{"formula": "Y2TiRuSi2", "sg": "P-4m2", "xc": "r²SCAN", "C11 [GPa]": 143, "C12 [GPa]": 100, "C13 [GPa]": 71.2, "C33 [GPa]": 170, "C44 [GPa]": 67.8, "C66 [GPa]": 80.7}
{"formula": "La3RhAu", "sg": "Cmcm", "xc": "r²SCAN", "remark": "elastically unstable", "C44 [GPa]": -11.9, "C55 [GPa]": 10.4, "C66 [GPa]": 23.0}
{"formula": "La3Pd4Zn7", "sg": "C2/m", "xc": "r²SCAN", "C46 [GPa]": 5.2}
{"formula": "SrPtSn2Si", "sg": "I4mm", "xc": "r²SCAN", "C11 [GPa]": 122, "C12 [GPa]": 46.7, "C13 [GPa]": 61.3, "C33 [GPa]": 127, "C44 [GPa]": 41.0, "C66 [GPa]": 34.3}
{"formula": "CaCuF6", "sg": "P-1", "xc": "r²SCAN", "C45 [GPa]": -6.4, "C46 [GPa]": 3.0, "C56 [GPa]": 6.8}
{"formula": "La2GeSi2", "sg": "Cmcm", "xc": "r²SCAN", "C44 [GPa]": 44.1, "C55 [GPa]": 53.5, "C66 [GPa]": 33.4}
{"formula": "Pd2CrO6", "sg": "P-1", "xc": "r2SCAN+rVV10", "C44 [GPa]": 76.2, "C55 [GPa]": 79.6, "C66 [GPa]": 50.0, "C14 [GPa]": 28.7, "C15 [GPa]": 2.6, "C16 [GPa]": 3.7}
{"formula": "Y7Ta3O18", "sg": "P-1", "xc": "r²SCAN", "C11 [GPa]": 275, "C12 [GPa]": 102, "C13 [GPa]": 121, "C22 [GPa]": 263, "C23 [GPa]": 127, "C33 [GPa]": 325}
{"formula": "Ba2CaIn2As4", "sg": "C2/m", "xc": "r2SCAN+rVV10", "C44 [GPa]": 18.5, "C55 [GPa]": 21.5, "C66 [GPa]": 28.6, "C15 [GPa]": -2.3, "C25 [GPa]": -1.7, "C35 [GPa]": 3.7}
{"formula": "MnTaS4", "sg": "C2/m", "xc": "r2SCAN+rVV10", "C11 [GPa]": 42.7, "C12 [GPa]": 18.0, "C13 [GPa]": 27.1, "C22 [GPa]": 127, "C23 [GPa]": 17.6, "C33 [GPa]": 97.5}
{"formula": "Fe3Ni4Ir", "sg": "C2/m", "xc": "r²SCAN", "C11 [GPa]": 356, "C12 [GPa]": 170, "C13 [GPa]": 127, "C22 [GPa]": 272, "C23 [GPa]": 190, "C33 [GPa]": 335}
{"formula": "Au2Sb", "sg": "C2/m", "xc": "r²SCAN", "C44 [GPa]": 31.2, "C55 [GPa]": 19.3, "C66 [GPa]": 41.3, "C15 [GPa]": -0.3, "C25 [GPa]": -7.3, "C35 [GPa]": -1.1}
{"formula": "GeCl2", "sg": "C2/c", "xc": "r2SCAN+rVV10", "remark": "elastically unstable", "C46 [GPa]": 0.5}
{"formula": "Zr13Co2", "sg": "P-1", "xc": "r²SCAN", "C44 [GPa]": 26.3, "C55 [GPa]": 31.8, "C66 [GPa]": 23.9, "C14 [GPa]": -0.5, "C15 [GPa]": -10.5, "C16 [GPa]": -0.2}
{"formula": "C12H19BiN2O4S", "sg": "Pc", "xc": "r2SCAN+rVV10", "C44 [GPa]": 4.5, "C55 [GPa]": 3.7, "C66 [GPa]": 1.7, "C15 [GPa]": 3.7, "C25 [GPa]": 0.1, "C35 [GPa]": 0.4}
{"formula": "KZnB3O6", "sg": "P-1", "xc": "r²SCAN", "C24 [GPa]": -7.0, "C25 [GPa]": 0.4, "C26 [GPa]": 21.2, "C34 [GPa]": -5.8, "C35 [GPa]": 36.8, "C36 [GPa]": 3.7}